According to EAM (force field), Ni4Al [I4/m, #87] has a stiffness matrix element C44 of 78.21 GPa, a Hill-averaged Poisson ratio of 0.318, a polycrystalline longitudinal sound velocity of 5.217 km s⁻¹, a speed of sound (shear waves, polycrystal) of 2.693 km s⁻¹ and an elastic Debye temperature θD of 394.4 K.
At the GGA-PBEsol level, ScPtSi [I4_1md, #109] (in the unit cell of GdPtSi) shows an electronic DOS in a window of about ±0.2 eV centered on the Fermi energy of 0.692 states/eV per atom.
At the SCAN level, ordered Hf2.5Zr0.5Se4 [P1, #1] shows an electronic DOS in a window of about ±0.4 eV centered on the Fermi energy of 0.445 states/eV per atom.
According to GGA-PBEsol, Li3In2 [R-3m, #166] (under biaxial strain of +1% in the (0001) plane) has an electronic DOS in a window of about ±0.2 eV centered on the Fermi energy of 0.213 states/eV per atom, an energy relative to the unstrained structure of 0.844 meV/atom and a mean in-plane stress (negative in compression) of 0.998 GPa.